compound & case & method & remark & log10 of the rate constant of crossing the barrier in s⁻¹ (400 °C) & log10 of the rate constant of crossing the barrier in s⁻¹ (600 °C) & log10 of the rate constant of crossing the barrier in s⁻¹ (800 °C) & log10 of the rate constant of crossing the barrier in s⁻¹ (1000 °C) \\
\hline
otherwise hydrogen-terminated Si(110) surface & reaction Br* + H* → HBr(g) (recombinative desorption) at two bonded surface atoms (Si-Br and Si-H), 1.25 nm² cell & transition-state theory on rev-vdW-DF2//r2SCAN+rVV10 & r2SCAN+rVV10 missed its lab check on barriers; the products lie above the transition state; the saddle may be that of another motion & -5.9 & -1.5 & 1.3 & 3.2 \\
otherwise Cl-terminated Si(001)-(2×1) with rebonded SB steps & reaction H* + H* → H2(g) (recombinative desorption) at two neighbouring rebonded atoms at a step's foot (Ge-H and Ge-H), 4.73 nm² cell & transition-state theory on rev-vdW-DF2//r2SCAN+rVV10 & r2SCAN+rVV10 missed its lab check on barriers; a state with two lone dangling bonds may have a lower, spin-polarized form & 4.6 & 6.8 & 8.3 & 9.2 \\